Simulation summary

Within r2SCAN+U, Zn2MnO4 (P4322) is found to have a G of 71.5 GPa, a Young's modulus E of 190 GPa, a Poisson's ratio (μ) of 0.33, a ρ_calc of 5.74 g cm⁻³, a bulk modulus under hydrostatic loading of 184 GPa and an A^U of 0.45.

PdTi₆S₁₂ (C2/m) was studied in r2SCAN meta-GGA, where its G equals 31.0 GPa, its Young's modulus E equals 77.8 GPa, its Poisson's ratio (μ) equals 0.25, its ρ_calc equals 3.59 g cm⁻³, its bulk modulus under hydrostatic loading equals 47.0 GPa and its A^U equals 2.6.

Within r2SCAN meta-GGA, YZr4O9 (P1) is found to have a G of 77.2 GPa, a Young's modulus E of 204 GPa, a Poisson's ratio (μ) of 0.32, a ρ_calc of 5.77 g cm⁻³, a bulk modulus under hydrostatic loading of 188 GPa and an A^U of 0.92.

Sc₆Rh₅Zn (Immm) was studied in r2SCAN meta-GGA, where its G equals 49.8 GPa, its Young's modulus E equals 133 GPa, its Poisson's ratio (μ) equals 0.34, its ρ_calc equals 6.98 g cm⁻³, its bulk modulus under hydrostatic loading equals 135 GPa and its A^U equals 0.12.

Within r2SCAN meta-GGA, V6CoRu (Pm-3) is found to have a G of 106 GPa, a Young's modulus E of 277 GPa, a Poisson's ratio (μ) of 0.30, a ρ_calc of 7.52 g cm⁻³, a bulk modulus under hydrostatic loading of 233 GPa and an A^U of 0.33.

Within r2SCAN meta-GGA, La₁₀Sn₃Te₃ (P6̄2m) is found to have a G of 28.0 GPa, a Young's modulus E of 71.2 GPa, a Poisson's ratio (μ) of 0.27, a ρ_calc of 6.61 g cm⁻³, a bulk modulus under hydrostatic loading of 51.9 GPa and an A^U of 0.07.

SrAg₂AuIn (Imm2) was studied in r2SCAN meta-GGA, where its G equals 16.0 GPa, its Young's modulus E equals 44.3 GPa, its Poisson's ratio (μ) equals 0.38, its ρ_calc equals 8.55 g cm⁻³, its bulk modulus under hydrostatic loading equals 61.4 GPa and its A^U equals 0.63.

Sr₃Ga₄Ge₂ (C2/m) was studied in r2SCAN meta-GGA, where its G equals 42.2 GPa, its Young's modulus E equals 99.1 GPa, its Poisson's ratio (μ) equals 0.17, its ρ_calc equals 5.06 g cm⁻³, its bulk modulus under hydrostatic loading equals 49.0 GPa and its A^U equals 0.27.

MgZr6Zn (P4/mmm) was studied in r2SCAN meta-GGA, where its G equals 44.6 GPa, its Young's modulus E equals 114 GPa, its Poisson's ratio (μ) equals 0.28, its ρ_calc equals 6.16 g cm⁻³, its bulk modulus under hydrostatic loading equals 87.4 GPa and its A^U equals 0.33.

Ba₈Rh₃Au (R3̄m) was studied in r2SCAN+rVV10, where its G equals 6.3 GPa, its Young's modulus E equals 16.2 GPa, its Poisson's ratio (μ) equals 0.29, its ρ_calc equals 5.24 g cm⁻³, its bulk modulus under hydrostatic loading equals 11.0 GPa and its A^U equals 1.6.

Pd₆ZnSb (P4/mmm) was studied in r2SCAN meta-GGA, where its G equals 44.5 GPa, its Young's modulus E equals 123 GPa, its Poisson's ratio (μ) equals 0.38, its ρ_calc equals 11.2 g cm⁻³, its bulk modulus under hydrostatic loading equals 167 GPa and its A^U equals 1.6.

Zr5Pb3Sb (P63/mcm) was studied in r2SCAN meta-GGA, where its G equals 62.6 GPa, its Young's modulus E equals 157 GPa, its Poisson's ratio (μ) equals 0.25, its ρ_calc equals 9.57 g cm⁻³, its bulk modulus under hydrostatic loading equals 105 GPa and its A^U equals 0.04.